{"compound": "Bi6O6TeCl4", "space_group": "I4/mmm", "system": "gap: G0W0, wavelength: 248, period: 100, width: 30, height: 150", "method": "r2SCAN with the gap of G0W0@r2SCAN, with independent particles", "film's refractive index n at 248 nm": 3.00, "film's extinction coefficient k at 248 nm": 1.42}
{"compound": "Li2GeAs2", "space_group": "Fdd2, #43", "method": "DD-r2SCANH with spin-orbit coupling", "excess of the least direct gap over the band gap by DD-r2SCANH [eV]": 0.43}
{"compound": "Bi4NbCs7", "space_group": "Pmn21, #31", "method": "DFT-r2SCAN", "energy of formation [eV per atom]": -0.45}
{"compound": "Cu3Pd3Ba4", "space_group": "R3m, #160", "method": "r2SCAN+rVV10", "bulk modulus [GPa]": 31}